Computed values

Task: estimate the r2SCAN result for a $\mathrm{Bi_{Sn}}$ center in palladium tin sulfide (Pd$_{3}$Sn$_{2}$S$_{2}$) (space group #199) (1/8 substitution).
Answer: DOS within ~0.4 eV of E$_{F}$ 0.309 states/eV per atom

Task: estimate the r2SCAN result for the (001) facet of V-Au compound VAu$_{8}$ (space group #139) (film 6.0 angstroms in thickness) (remark: not the ground state).
Answer: mean nearest-neighbor separation 2.834 Å, geometric slab thickness excluding atomic radii 3.981 Å and closest atom–atom distance 2.765 Å

Q: What does HSE06 give for the (001) facet of Hf-Au-Zn compound Hf$_{2}$Au$_{8}$Zn (space group #71) (film 12.7 angstroms in thickness)?
A: The DOS within ~0.2 eV of E$_{F}$ is 0.322 states/eV per atom.

Task: estimate the HSE06 result for a thin (100)-oriented layer of palladium zirconium arsenide (PdZrAs$_{2}$) (film thickness ~8 Å, plane indexed on the ordered lattice).
Answer: work function Φ 4.60 eV

Task: estimate the PBEsol result for a neutral K interstitial in K2ZrF6 (space group C2/c) (54-atom cell).
Answer: total spin moment per cell 1 μ_B and highest spin moment of any atom 0.166 μ_B

Q: What does MS-B86bl give for the (100) surface of CdZnS2 (space group P-4m2) (17.7 Å film)?
A: The E$_{vac}$ − E$_{VBM}$ is 5.91 eV.

Q: What does SOGGA give for a $\mathrm{Zn_{Au}}$ center in Y-Au-Ag compound Y$_{6}$AuAg$_{5}$ (space group #10) (1/4 substitution) (remark: doubtful: it includes the strain energy of another functional's geometry)?
A: The substitutional energy is 1.02 eV.

Task: estimate the PBE0-1/3 result for a $\mathrm{Ni_{Hf}}$ center in cubic trihafnium tetranitride (1/12 substitution) (remark: doubtful: the moment doesn't fit the electron count, so bands are partly filled on this k-mesh).
Answer: calculated largest spacing between adjacent energy levels near the Fermi level 0.785 eV, calculated HOMO-LUMO energy gap ΔE$_{HL}$ 0.000 eV, total spin moment per cell 0.750 μ_B and highest spin moment of any atom 1.543 μ_B
When undoped Hf3N4 (cubic (c-Hf3N4), I-43d) is measured, the band gap is 1.8 eV.

Task: estimate the TM result for a neutral $\mathrm{Ne_{i}}$ center in Au-In compound Au$_{8}$In$_{3}$ (space group #12) (simulation box of 33 atoms).
Answer: DOS within ~0.4 eV of E$_{F}$ 0.277 states/eV per atom

Q: What does HSE06 give for the (11$\bar{2}$0) facet of InTeS$_{2}$ (space group #166) (film 3.8 angstroms in thickness) (remark: doubtful: it includes the strain energy of another functional's geometry)?
A: The specific surface energy is 0.14 J m⁻².

Task: estimate the HSE06 result for a $\mathrm{Hf_{Ti}}$ center in Ti-Ni-Cu compound TiNi$_{4}$Cu (space group #216) (1/4 substitution).
Answer: DOS within ~0.4 eV of E$_{F}$ 0.424 states/eV per atom

Task: estimate the HSE06 result for Ga substituting for Cd (site 1 of 7) in Cd7HgSe7Te (space group P3m1) (1 in 21).
Answer: calculated largest spacing between adjacent energy levels near the Fermi level 0.440 eV and calculated HOMO-LUMO energy gap ΔE$_{HL}$ 0.000 eV

Q: What does PBEsol give for ordered RbCl$_{0.2}$I$_{0.8}$ (space group #71)?
A: The transverse elastic wave velocity in the polycrystal is 1.280 km/s and the Debye characteristic temperature from elastic data is 118.9 K.

Task: estimate the rMS-RPBEl result for a thin (100)-oriented layer of Ca-Mg-Bi compound CaMgBi (thickness ≈ 9 Å, indices referred to the ordered cell, La substituted for the outermost Ca).
Answer: calculated energy gap 0.00 eV

Task: estimate the r2SCAN result for a neutral $\mathrm{V_{H}}$ center in cesium palladium hydride (Cs$_{2}$PdH$_{2}$) (space group #139) (simulation box of 25 atoms).
Answer: total spin moment per cell 1 μ_B and highest spin moment of any atom 0.051 μ_B

Q: What does r2SCAN give for the (100) facet of cadmium(II) oxide (space group #140) (film 7.6 angstroms in thickness)?
A: The E$_{vac}$ − E$_{VBM}$ is 5.06 eV.

Q: What does r2SCAN give for a $\mathrm{Lu_{Ta}}$ center in rhombohedral double perovskite Ba$_{2}$BiTaO$_{6}$ (1/4 substitution)?
A: The highest spin moment of any atom is 0.185 μ_B.

Q: What does LDA give for Br substituting for I (next to 2 Cd) in CdZnI4 (space group P-4m2) (1 in 16)?
A: The calculated largest spacing between adjacent energy levels near the Fermi level is 2.064 eV and the calculated HOMO-LUMO energy gap ΔE$_{HL}$ is 2.064 eV.

Q: What does r2SCAN give for the Ti-Ni-Al compound Ti$_{3}$NiAl$_{6}$ (space group #38)?
A: The formation energy from the elements is -0.34 eV per atom.

Task: estimate the r2SCAN result for a neutral $\mathrm{Vac_{C}}$ center (next to 4 Ti and 2 V) in titanium vanadium carbide (TiVC) (space group #119) (simulation box of 30 atoms) (remark: doubtful: the average over energy may be far from the value at the Fermi level itself, and can even change the other way).
Answer: DOS within ~0.4 eV of E$_{F}$ 0.692 states/eV per atom

Task: estimate the r2SCAN+D3(BJ) result for a neutral $\mathrm{V_{Al}}$ center in Ca-Mg-Al compound Ca$_{5}$Mg$_{4}$Al (space group #123) (simulation box of 40 atoms).
Answer: DOS within ~0.4 eV of E$_{F}$ 0.738 states/eV per atom

Task: estimate the RS-DDH result for a neutral $\mathrm{V_{F}}$ center in francium iridium fluoride (Fr$_{3}$IrF$_{6}$) (space group #225) (simulation box of 30 atoms) (remark: doubtful).
Answer: calculated largest spacing between adjacent energy levels near the Fermi level 4.303 eV

Task: estimate the r2SCAN+D3(BJ)-ATM result for a 2D sheet of NbMoS$_{2}$Se$_{2}$ (space group #8) (2 ML).
Answer: cleavage energy 0.39 J m⁻²

Q: What does HSE06+D3(BJ) give for ordered CuBr$_{0.5}$Cl$_{1.5}$ (space group #6)?
A: The magnetic moment is 0.33 Bohr magnetons per atom.